Computed values

orthorhombic TiNbGaAl (Pmmm), Pb atom occupying a Ga lattice site, 1-in-8 replacement; HSE06 hybrid DFT; DOS near EF (about ±0.4 eV) 0.414 states/eV per atom
TiAl2 (I41/amd); M06-SX; DOS near EF (about ±0.4 eV) 0.274 states/eV per atom
VW2CN2 (P-6m2); r²SCAN+rVV10; DOS near EF (about ±0.4 eV) 0.355 states/eV per atom
trigonal Nb6CrGa2 (P31m), Cd atom occupying a Ga lattice site, 1-in-6 replacement; GGA-PBEsol; DOS near EF (about ±0.4 eV) 0.872 states/eV per atom
tetragonal Ta3Ru2Al (P4/mmm), neutral vacancy on the Ta sublattice (next to 4 Al, 4 Ru and 4 Ta), periodic cell with 24 atoms; r²SCAN+D3(BJ); DOS near EF (about ±0.4 eV) 0.649 states/eV per atom
orthorhombic Ca2Ni4AlSi3 (C222), Pb atom occupying a Si lattice site (4-fold site), 1-in-9 replacement; r²SCAN+SOC; DOS near EF (about ±0.4 eV) 0.593 states/eV per atom
Lu4HfN4 (I4/m); r2SCAN meta-GGA; DOS near EF (about ±0.4 eV) 0.341 states/eV per atom
Nb3CN2 (R32), Hf substituting for Nb (site 1 of 2), 1 in 24; MVS; DOS near EF (about ±0.4 eV) 0.351 states/eV per atom
hexagonal hafnium diboride, W atom occupying a Hf lattice site, 1-in-8 replacement; TM; DOS near EF (about ±0.4 eV) 0.159 states/eV per atom
monoclinic Ag6Sn5 (C2/c); vdW-DF2; DOS near EF (about ±0.4 eV) 0.379 states/eV per atom
Y5Rh2Pt (Fmmm); HSE06 hybrid DFT; DOS near EF (about ±0.4 eV) 0.643 states/eV per atom
hexagonal V2GaC (P63/mmc), Fe atom occupying a Ga lattice site, 1-in-8 replacement; r²SCAN+rVV10; DOS near EF (about ±0.4 eV) 0.529 states/eV per atom; spin polarisation near the Fermi level 1.41 %; total magnetization of the cell 2.25 μB; max. atomic spin moment ms 3.036 μB